Measurements on CuAu3 (Pm-3m) find a band gap of 0 eV (ordered L1_2, metallic, no gap). Calculations on L12 CuAu3 with r2SCAN+D4 yield a calculated band-gap energy of 0.00 eV.
With PET-OMAD-S (machine-learned potential), we obtain for Pd2GeSi in Pmc21 a frequency of the lowest Γ-point optical mode (negative values denote imaginary frequencies) of 91.62 cm-1.
Calculations on brannerite-type MnV2O6 in C2/m with DFT-PBEsol yield a highest spin magnetic moment among all atomic sites of 3.674 Bohr magnetons.
Calculations on BeHg2MgO4 in Pmmm (at 3 GPa) with DFT-PBE yield a mean atomic volume of 12.0 Å^3/atom.